Calculated properties

formula  symmetry  system  theory  remark  calculated band gap [eV]
KSr2RuO5  Immm  (010) surface, 12.2 Å film  PBEsol+DMFT  not the ground state  0.61
HfTi3Cu2  P4mm  (110) surface, 4.2 Å film  HSE06 hybrid DFT  -  0.00
MgHfO3  R-3  (10-11) surface, 17.5 Å film  HSEsol  -  5.24
In4GeS3  I4/mmm  (100) surface plane, d_slab = 13.9 Å  DFT (PBEsol)  -  0.00
BaSrPBr  R3m  -  HSE06 hybrid DFT  -  2.21
ruthenium silicide (Ru2Si)  Pnma  (010) surface plane, d_slab = 8.0 Å  BEEF-vdW  -  0.00
Sr2ZnPAs  P21/m  (100) surface plane, d_slab = 21.1 Å  r2SCAN meta-GGA  -  0.86
hafnium antimonide (Hf2Sb)  I4/mmm  (001) surface plane, d_slab = 4.7 Å  HSEsol  -  0.00
platinum oxide (Pt3O4)  Pm-3n  (111) surface plane, d_slab = 8.1 Å  HSE06 hybrid DFT  -  0.00
lanthanum platinum selenide (La2PtSe)  R-3m  -  HSE06 hybrid DFT  -  0.00
rubidium sodium copper arsenide (RbNaCuAs)  P21/m  -  DFT (PBEsol)  -  0.82
magnesium cadmium zinc telluride (MgCdZn3Te5)  Imm2  (100) surface plane, d_slab = 8.8 Å  r2SCAN meta-GGA  -  2.21